Simulation summary

CaMg₂Sb₂, (0001)-oriented film, around 8 angstroms thick, outermost magnesium swapped out for zinc
functional: HSE06@PBE
calculated energy gap: 0.90 eV

6H-CdI2 in P-3m1, sheet, 2 layers
functional: HSE06+D3(BJ)
calculated energy gap: 3.31 eV
experiment: bulk CdI2 (phase not stated): band gap 3.48 eV

InGa₂Se₃ in Cm, #8
functional: HSE06@PBE
calculated energy gap: 1.32 eV

Ba2LaNbO6 in C2/m, (010) surface, 6.1 Å film
functional: DFT (PBEsol)
calculated energy gap: 2.37 eV